DFT results

compound & space group & case & method & surface energy [J/m2] \\
\hline
TiNb$_4$C$_4$ (001) surface & #87 & 4.4 Å thick & vdW-DF3-opt1 & 2.2 \\
RhPtPd$_4$ (001) surface & #12 & 12.6 Å thick & PET-MAD-S 1.6 (machine-learned potential) & 2.2 \\